DFT results

According to PET-OMat-S+D3(BJ) (machine-learned potential), Mg4HgSeTe4 (space group I-4) has an elastic modulus C44 of 17.62 GPa, a highest zone-center phonon frequency of the computed cell of 289.5 1/cm, a Poisson's ratio νH in the Hill approximation of 0.363, a polycrystalline longitudinal sound velocity of 3.482 km/s, an aggregate shear-wave velocity VS of 1.615 km/s and a θD from elastic constants of 170.9 K.
According to DFT-HSE06, a neutral Ag-on-In antisite defect in Sr-Ag-In-Ga compound SrAg2InGa (space group #44) (25-atom supercell, referenced to the pure elements) (remark: doubtful: it includes the strain energy of another functional's geometry) has an E_f of 0.61 eV.
According to DFT-PBEsol, the (010) surface of AcHO2 (space group P21/m) (12.2 Å film) has an electron affinity (EA) of 1.25 eV.
At the DFT-PBEsol level, Si-site Cr in β-Y2Si2O7 (10% Cr substitution) shows a computed energy gap between occupied and unoccupied states of 1.410 eV.
At the r2SCAN+D3(BJ) level, a neutral Cl-site vacancy in Al2Te2ClBr (space group #8) (periodic cell with 36 atoms) shows an avg. 1NN radial relaxation around the defect (+ outward, − inward) of -0.112 Å and a max. displacement of host atoms of 0.180 Å.
At the DFT-PBEsol level, the (100) surface of MgMnPd6 (space group I4mm) (5.8 Å film) shows a WF of 4.72 eV.
According to DFT (LDA), HgIn2PbI3Cl (space group #8) (remark: doubtful: it includes the strain energy of another functional's geometry) has an E_form of -0.88 eV per atom.
According to DFT-r2SCAN, Si-site In in chalcopyrite MgSiAs2 (1 in every 16 substituted) has a cell length a of 5.937 Å, a unit-cell parameter c of 10.73 Å, an average of the 4 shortest interatomic distances from the doping site of 2.599 Å and a relative change in volume per atom of 1.094 %.
At the DFT-HSE06 level, O-site N in TiVO3 (titanium vanadium oxide) (space group #148) (1 in every 24 substituted) (remark: doubtful) shows a computed largest gap near EF of 0.782 eV.
At the DFT-HSE06 level, a (010)-oriented surface of Sr-Ag-In compound Sr2Ag2In (space group #15) (12.2 Å slab) shows a WF of 2.92 eV.
According to r2SCAN+rVV10, a (110)-oriented surface of LiMnF4 (lithium manganese fluoride) (space group #14) (8.5 Å slab) (remark: doubtful: it includes the strain energy of another functional's geometry) has a surface energy σ of 0.89 J/m².
At the DFT-HSE06 level, an ultrathin sheet of HfTeSe4 shows a computed largest gap near EF of 1.532 eV and a computed energy gap between occupied and unoccupied states of 1.532 eV.
According to DSH, O-site F (2-fold site) in BaO8Cl2 (space group #70) (1 in every 32 substituted) (remark: doubtful) has a computed largest gap near EF of 5.726 eV.
According to PET-OMat-S (machine-learned potential), CrSi (space group P4/nmm) has an E_form of -0.29 eV per atom. In experiments on CrSi (P213), the formation enthalpy is -15 kcal/mol (298 K).
According to DFT-r2SCAN, Ba2CuO2F2 (space group #139) has a D(E) averaged from about 0.4 eV below to about 0.4 eV above EF of 0.118 states/eV per atom.
According to DFT-r2SCAN, a neutral Pb-on-Br antisite (next to 3 Pb) in a sheet of CaPb2Br6 (27-atom cell) (remark: doubtful) has an ionisation energy of 5.48 eV.